Simulation summary

r2SCAN+rVV10 predicts that La5Zn2O2 in Ima2 has a shear modulus of 18 GPa and an E of 49 GPa.
RPA, on RPBE's structures gives the (114) surface of MgTi4N5 in Immm a RPA adsorption energy of CO of -1.52 eV.
DFT (r2SCAN) gives the (311) surface of Sc3Zn3O in Fd-3m a surface formation energy of 1.62 J m-2.
r2SCAN+rVV10 predicts that Sc2CoAgSn2 intermetallic in P21/m, monoclinic has a V/N of 19.6 A^3/atom.
DFT (r2SCAN) predicts that Ba3Fe3N5 (barium iron nitride) in P-1, triclinic has a formation energy of -0.56 eV per atom.
DFT (r2SCAN) gives ScSi2 (scandium silicide) in I41/amd, tetragonal a density ρ of 3.32 g/cc, an energy relative to competing phases of 76 meV/atom, a cohesive energy (E_coh) of 4.96 eV per atom and a DOS(EF) of 0.40 per eV per atom.
DFT (r2SCAN) predicts that TiTa2B2 (titanium tantalum boride) in P4/mbm, tetragonal has a V/N of 12.2 A^3/atom.
DFT (r2SCAN) gives a (110)-oriented surface of NbGaGe (niobium gallium germanide) in Fdd2, orthorhombic a r²SCAN adsorption energy E_ads of molecularly adsorbed H2 of -0.45 eV.
DFT (r2SCAN) predicts that GdRhTe (gadolinium rhodium telluride) in P63mc, hexagonal (remark: the magnetic order is undecided) has a magnetization M of 2.34 μB/atom.
DFT (PBEsol) gives FeB-type YPt in Pnma, orthorhombic a density ρ of 11.01 g/cc, an energy relative to competing phases of -91 meV/atom and a DOS(EF) of 0.57 per eV per atom.
hybrid DFT (HSE06) predicts that ordered BeGeAs1.5P0.5 in C2, monoclinic has a calculated lowest direct bandgap of 1.68 eV and a calculated fundamental gap including spin–orbit effects of 1.22 eV.
r2SCAN+rVV10 predicts that In27BiP26 (indium bismuth phosphide) in F-43m, cubic has a calculated electronic band gap of 0.81 eV.